Simulation summary

When NbPd₃ (P6₃/mmc, no. 194) is calculated with LAK, the average DOS within approximately ±0.4 eV of the Fermi level is 0.560 states/eV per atom. When Li substituting for Ni in CoNi2Ga6 (P-3m1) (1 in 8) is calculated with PBEsol, the average DOS within approximately ±0.4 eV of the Fermi level is 0.512 states/eV per atom. We ran TM on the Co_Mo defect in A15 Mo₃Al (x_Co = 4.17%) and found that its average DOS within approximately ±0.4 eV of the Fermi level is 0.544 states/eV per atom. When Pd₂AuSi₄ (R3̄m, no. 166) is calculated with r²SCAN, the average DOS within approximately ±0.4 eV of the Fermi level is 0.289 states/eV per atom. When Zr₄NiCu (I422, no. 97) is calculated with r2SCAN+SOC, the average DOS within approximately ±0.4 eV of the Fermi level is 1.100 states/eV per atom. We ran OFR2 on the Pb_Al defect (site 1 of 2) in Ni₉Al₃C (P4/mmm, no. 123) (x_Pb = 8.33%) (remark: doubtful: the average over energy may be far from the value at the Fermi level itself, and can even change the other way) and found that its average DOS within approximately ±0.4 eV of the Fermi level is 0.612 states/eV per atom. When V₅Ga₂C₃ (R3̄m, no. 166) is calculated with PBEsol, the average DOS within approximately ±0.4 eV of the Fermi level is 0.542 states/eV per atom. When AgZn₇Ga₄ (P3̄m1, no. 164) is calculated with HSE12s, the average DOS within approximately ±0.4 eV of the Fermi level is 0.273 states/eV per atom. We ran r2SCAN+D3(BJ)-ATM on Nb₁₃Rh₃ (Amm2, no. 38) and found that its average DOS within approximately ±0.4 eV of the Fermi level is 0.798 states/eV per atom. When Hf₅Ge₃ (P6₃/mcm, no. 193) is calculated with PBEsol+SOC, the average DOS within approximately ±0.4 eV of the Fermi level is 0.528 states/eV per atom. We ran PBEsol on La₂Ir₃RhGe₄ (P4̄m2, no. 115) and found that its average DOS within approximately ±0.4 eV of the Fermi level is 0.551 states/eV per atom. When the Sb_In defect in rock-salt InAs (Fm3̄m, no. 225) (on 1 of 27 sublattice sites) is calculated with HSE06 (remark: doubtful), the average DOS within approximately ±0.4 eV of the Fermi level is 0.363 states/eV per atom. We ran r2SCAN+SOC on Ca5Li (P-1) (remark: doubtful) and found that its average DOS within approximately ±0.4 eV of the Fermi level is 1.086 states/eV per atom. We ran r2SCAN+SOC on In substituting for Zn in Ni6Zn2N (P4/mmm) (1 in 8) and found that its average DOS within approximately ±0.4 eV of the Fermi level is 0.708 states/eV per atom. We ran rev-vdW-DF2 on monoclinic MoTe₂ and found that its average DOS within approximately ±0.4 eV of the Fermi level is 0.361 states/eV per atom. When TiNiAs (Pnma, no. 62) is calculated with MS1, the average DOS within approximately ±0.4 eV of the Fermi level is 0.651 states/eV per atom. When the Bi_Se defect in TaPtSe₂Te₂ (P3̄m1, no. 164) (on 1 of 8 sublattice sites) is calculated with optB88-vdW, the average DOS within approximately ±0.4 eV of the Fermi level is 0.457 states/eV per atom. When Co substituting for Al (11-fold site) in IrAl3 (P63/mmc) (16.7% Co) is calculated with r2SCAN+rVV10, the average DOS within approximately ±0.4 eV of the Fermi level is 0.494 states/eV per atom. We ran rMS-RPBEl on Ti2AlN (P63/mmc) and found that its average DOS within approximately ±0.4 eV of the Fermi level is 0.421 states/eV per atom. When Pd₁₂Au₃Sb (P4/mmm, no. 123) is calculated with PBEsol, the average DOS within approximately ±0.4 eV of the Fermi level is 1.084 states/eV per atom. When Fe5Co3B4 (Cm) is calculated with HSE06, the average DOS within approximately ±0.4 eV of the Fermi level is 0.283 states/eV per atom, the near-EF spin polarization is -19.40 % and the highest spin magnetic moment among all atomic sites is 3.058 Bohr magnetons. We ran BEEF-vdW on ScPd₁₄Au (P4/mmm, no. 123) and found that its average DOS within approximately ±0.4 eV of the Fermi level is 1.359 states/eV per atom. We ran HISS on Ir₂Pt₆GeSi₇ (Pm, no. 6) and found that its average DOS within approximately ±0.4 eV of the Fermi level is 0.147 states/eV per atom. We ran rVV10 on the Br_Te defect in ZrSeTe (P2₁/m, no. 11) (x_Br = 6.25%) and found that its average DOS within approximately ±0.4 eV of the Fermi level is 0.304 states/eV per atom.